{"formula": "CeRe4Al2", "sg": "Cmmm", "xc": "r²SCAN", "ΔHf [eV atom⁻¹]": -0.20}
{"formula": "YNbPd2Se5", "sg": "C2/m", "xc": "r2SCAN+rVV10", "ΔHf [eV atom⁻¹]": -0.91}